DFT results

With vdW-DF, we obtain for the (101) surface plane of IrCr (space group #123) (10.7 Å thin film) (remark: doubtful: it includes the strain energy of another functional's geometry) a surface energy of 2.34 J/m2. Calculations on Co4MnGe6 (space group #121) with r²SCAN yield a density of states within about 0.4 eV of the Fermi level of 0.359 states/eV per atom, a spin polarisation near the Fermi level of -13.34 % and a largest spin moment on one atom of 4.180 μB. With r2SCAN+D3(BJ)-ATM, we obtain for the (11-20) surface of VTlF2 (space group R-3m) (4.9 Å film) a calculated band gap of 0.00 eV. With r2SCAN+rVV10, we obtain for a neutral molybdenum-site vacancy (V(Mo)) (site 3 of 3) in ordered W0.25Mo0.75S0.75Te1.25 (space group #6) (24-atom simulation cell) a mean outward shift of the defect site's first shell of neighbours of 0.091 Å and a largest shift of a host atom of 0.554 Å. With GGA-PBEsol, we obtain for the (001) surface plane of Ag2TeO3 (silver tellurite) (space group #14) (7.2 Å thin film) a surface energy of 0.42 J/m2. Calculations on MoTa3 (space group #71) with EAM (force field) yield a volume of 17.4 Å³/atom. With r²SCAN, we obtain for As substituting for Ge in Mg3PtGa3Ge2 (space group P-62m) (8.33% As) a lattice constant a of 6.754 Å, a lattice constant c of 4.008 Å, a mean distance from the doped site to its 9 nearest neighbours of 2.819 Å and a change in volume per atom of -0.043 %. With AM05, we obtain for Li2TlAsSe4 (space group I-42m) a volume of 25.1 Å³/atom.